Computed values

According to r2SCAN, an isolated Ta impurity in β-Sn (remark: it replaces Sn) has a heat of solution ΔH_sol from the pure element of 2.06 eV, a volume change of -5.7 Å³ per solute atom and a maximum binding energy between the solute and a neighbouring vacancy of -0.09 eV.
At the r2SCAN level, an isolated Mn impurity in Nb4CrS8 (P6_3/mmc) (remark: it replaces Cr; with a chemical potential of -2.48 eV for the replaced atom) shows a heat of solution ΔH_sol from the pure element of -2.30 eV.
At the r2SCAN level, an isolated P impurity in MoGe2 (Pnma) (remark: it replaces Ge; with a chemical potential of -0.14 eV for the replaced atom) shows a heat of solution ΔH_sol from the pure element of -0.66 eV.
According to r2SCAN, a dilute Ba solute on Al's site in AlB2 (P6/mmm) (remark: with a chemical potential of 0.0 eV for the replaced atom) has a heat of solution ΔH_sol from the pure element of 6.22 eV.
According to r2SCAN, an isolated Au impurity in Ta3S2 (Aem2) (remark: it replaces S; with a chemical potential of -2.18 eV for the replaced atom) has a heat of solution ΔH_sol from the pure element of 0.95 eV.
At the r2SCAN level, an isolated Al impurity in Ta3B2 (P4/mbm) (remark: it replaces Ta; with a chemical potential of -0.17 eV for the replaced atom) shows a heat of solution ΔH_sol from the pure element of 0.66 eV.
At the r2SCAN level, a dilute Sc solute in Co2Al5 (P63/mmc) (remark: it replaces Al; with a chemical potential of -0.24 eV for the replaced atom) shows a heat of solution ΔH_sol from the pure element of -0.29 eV.
According to r2SCAN, an isolated P impurity in Ti2Ge3Si (C222_1) (remark: it replaces Si; with a chemical potential of -0.27 eV for the replaced atom) has a heat of solution ΔH_sol from the pure element of -0.71 eV.
At the r2SCAN level, a dilute B-on-O substitution in RuZrBa2O6 (Fm-3m) (remark: with a chemical potential of -2.23 eV for the replaced atom) shows a heat of solution ΔH_sol from the pure element of 3.82 eV.
At the r2SCAN level, a dilute W solute in hcp Ru (P63/mmc) (remark: it replaces Ru) shows a heat of solution ΔH_sol from the pure element of -0.19 eV, an enthalpy of solution at saturation of 0.13 eV, a volume change of 2.4 Å³ per solute atom and a maximum binding energy between the solute and a neighbouring vacancy of 0.04 eV.
According to r2SCAN, an isolated Y impurity in AlMnCo2 (Fm-3m) (remark: it replaces Mn; with a chemical potential of -0.3 eV for the replaced atom) has a heat of solution ΔH_sol from the pure element of 1.73 eV.
According to r2SCAN, an isolated Mn impurity in PtMg2 (I4/mcm) (remark: it replaces Mg; with a chemical potential of -0.34 eV for the replaced atom) has a heat of solution ΔH_sol from the pure element of 0.23 eV.